DFT results

We ran r2SCAN on Fe4 Mg1 P2 (Pnnm) and found that its rigidity modulus is 65 GPa and its Young modulus is 165 GPa.